Computed values

| Compound | Method | Remark | log10 k$_{fwd}$ (s⁻¹) at 200 °C | log10 k$_{fwd}$ (s⁻¹) at 300 °C | log10 k$_{fwd}$ (s⁻¹) at 400 °C | Base-10 logarithm of the per-site reverse rate constant in s⁻¹ at 300 °C and unit coverages |
|---|---|---|---|---|---|---|
| the reaction Si(CH3)2(N(CH3)2)* → N(CH3)2* + Si(CH3)2* on Mo(110) | harmonic transition-state theory on optB88-vdW//rev-vdW-DF2 | the same calculation in rev-vdW-DF2 missed its lab check on barriers | 6.3 | 7.6 | 8.5 | 5.6 |
| the reaction OBO* → BO* + O* on Ru(0001) | harmonic transition-state theory on RPBE//rev-vdW-DF2 | - | 0.2 | 2.3 | 3.8 | 4.1 |